Calculated properties

demicheleite-(Br) (bismuth thiobromide), Hf-for-Bi substitution, 1 out of 8 by PBE+D3(BJ) -> calculated widest gap in the density of states around E$_{F}$ 1.623 eV, calculated energy gap between occupied and unoccupied states 0.000 eV [lab value: undoped BiSBr (Pnma): optical gap = 1.96 eV (optical absorption)]
tetragonal cesium sodium scandium fluoride Cs$_{2}$NaScF$_{6}$ [P4/mmm] by DFT-PBE -> calculated bandgap energy 4.99 eV
orthorhombic Ca$_{6}$N$_{2}$AsP [Pmn2$_{1}$] by DFT-PBE -> hole effective mass m$_{h}$* harmonically averaged over directions 0.345 m₀
monoclinic Zn$_{2}$SnSiN$_{4}$ [Pc] by PW91 -> hole effective mass m$_{h}$* harmonically averaged over directions 0.519 m₀
CoPtNi [Imm2], (010) surface, 5.4 Å film by DFT-PBE -> mean nearest-neighbour distance 2.514 angstrom, film thickness t from the outermost nuclear positions 3.661 angstrom, shortest interatomic distance 2.494 angstrom
4H-SiC [P63mc], neutral C vacancy (site 1 of 2), 32-atom cell by DFT-PBE -> average outward relaxation of the first-neighbor shell around the defect 0.035 angstrom, largest host-atom relaxation distance 0.060 angstrom
tetragonal SnGeO$_{4}$ [P-42$_{1}$m], (001) face, 6.1 Å slab by DFT-HSE06 -> calculated bandgap energy 3.02 eV
rhombohedral rubidium cadmium arsenide RbCd$_{4}$As$_{3}$ [R-3m], (11-20) face, 8.9 Å slab by DFT-PBE -> ionisation energy 3.92 eV
tetragonal magnesium ditantalate [P4$_{2}$/mnm], (100) face, 4.7 Å slab by DFT (LDA) (remark: doubtful: it includes the strain energy of another functional's geometry) -> surface energy per unit area 1.41 J m-2
hexagonal Cu-Sn compound Cu$_{3}$Sn [P6$_{3}$/mmc] by BLYP -> N(E) within ~0.4 eV of E$_{F}$ 0.274 states/eV per atom
monoclinic calcium magnesium hydride CaMgH$_{4}$ [P2$_{1}$/m], (100) face, 17.3 Å slab by PBE+D4 (remark: doubtful: it includes the strain energy of another functional's geometry) -> surface energy per unit area 0.77 J m-2
monoclinic Ga$_{4}$AlP$_{2}$As$_{3}$ [Cm], Se-for-As substitution (site 2 of 3), 1 out of 9 by AM05 (remark: doubtful: it includes the strain energy of another functional's geometry) -> ΔE$_{sub}$ 0.44 eV